DFT results

We ran r2SCAN on a Hf-for-vanadium substitution (Hf_V) in α-O8V2Zn3 (1 in 4) and found that its unit-cell parameter a is 6.072 Å, its cell parameter along the b axis is 11.76 Å, its c is 8.326 Å, its average of the 4 shortest interatomic distances from the doping site is 1.962 Å and its relative change in volume per atom is 3.234 %.

We ran r2SCAN on neutral antisite Te on the Cd sublattice (Te_Cd) (next to 1 S and 3 Te) in Cd2STe3Zn2 (#6) (32-atom cell, from the pure elements) and found that its energy of formation is 3.10 eV.

We ran r2SCAN on the (100) surface of Au2InSn (Pmmn) (8.5 Å film) and found that its mean density of states in a window of roughly ±0.2 eV centred on E_F is 0.433 states/eV per atom.

We ran HSE06 on the (010) surface plane of O6PbSnSr2 (#14) (11.8 Å film) and found that its mean nearest-neighbour distance is 2.126 Å, its film thickness measured between the outermost atomic centers is 10.92 Å and its minimum nearest-neighbour distance is 1.942 Å.

We ran mBEEF on the (110) surface of TiTaMo2 (P4mm) (8.9 Å film) and found that its WF is 4.52 eV.

We ran WC on the (010) surface plane of AgAl5TiW2 (#42) (13.5 Å film) and found that its mean density of states in a window of roughly ±0.2 eV centred on E_F is 0.699 states/eV per atom.

We ran r2SCAN on the (110) surface plane of La2NiY (#99) (9.8 Å film) and found that its WF is 2.79 eV.

When the neutral Sb self-interstitial (Sb_i) in As2Ga6P3Sb (#25) (24-atom cell) is calculated with HSE06, the calculated ε(lowest unoccupied) − ε(highest occupied) is 0.000 eV.

We ran GFN1-xTB (tight binding) on neutral antisite Se on the S sublattice (Se_S) (next to 2 Mo and 1 Nb) in MoNbS2Se2 (#2) (24-atom cell) and found that its mean density of states in a window of roughly ±0.4 eV centred on E_F is 0.667 states/eV per atom.

When neutral antisite Ag on the Au sublattice (Ag_Au) (next to 8 Ag and 4 Au) in Ag2Au3 (#139) (25-atom cell, Ag-rich) is calculated with r2SCAN+SOC (remark: doubtful: it includes the strain energy of another functional's geometry), the energy of formation is -0.03 eV.

When the (110) surface plane of CuMgScZn (#216) (9.0 Å film) is calculated with HSE06, the WF is 3.77 eV.

We ran r2SCAN on neutral antisite Nb on the Al sublattice (Nb_Al) in AlNb8 (#69) (36-atom cell) and found that its mean density of states in a window of roughly ±0.4 eV centred on E_F is 1.086 states/eV per atom.

We ran OFR2 on neutral interstitial O (O_i) in Hf2Se3Te (#12) (24-atom cell) and found that its mean density of states in a window of roughly ±0.4 eV centred on E_F is 0.079 states/eV per atom.

When BaO (rocksalt, Fm-3m) is measured, the band gap is 4.0 eV. We ran evGW0@r2SCAN on BaO (#136) and found that its calculated band gap is 2.78 eV.

We ran PET-OMat-S (machine-learned potential) on the (010) surface plane of Al3InP4 (#8) (3.9 Å film) and found that its surface energy γ is 0.60 J/m2.

We ran r2SCAN+D3(BJ) on a Si-for-C substitution (Si_C) in CGaNb2 MAX phase (#194) (1 in 8) and found that its ΔE_sub is 3.35 eV.

When CoCu2 (#10) is calculated with PET-OMat-S (machine-learned potential), the E_form is 0.13 eV atom⁻¹.

When the (100) surface plane of AlZn7 (#139) (7.7 Å film) is calculated with HISS, the WF is 4.43 eV.

When a (001) film of KNaZnSe2 (about 8 Å thick (on the ordered crystal's own axes)) is calculated with HISS, the calculated band gap is 3.22 eV.

When the (001) surface plane of BaIr4Si4 (#87) (8.2 Å film) is calculated with HSE06, the calculated band gap is 0.00 eV.

We ran rev-vdW-DF2 on CsCl-type CaHg (#221) and found that its average volume per atom is 26.8 Å3/atom.

We ran PET-MAD-S 1.6 (machine-learned potential) on AgCuHgS4Si (#82) and found that its average volume per atom is 20.8 Å3/atom.

We ran r2SCAN on O8SiSrV2 (#147) and found that its calculated maximum gap around the Fermi energy is 3.338 eV and its calculated ε(lowest unoccupied) − ε(highest occupied) is 3.338 eV.

When the (100) surface of ZrZn2Sb (I-4m2) (6.0 Å film) is calculated with PET-MAD-S 1.6 (machine-learned potential), the surface energy γ is 1.19 J/m2.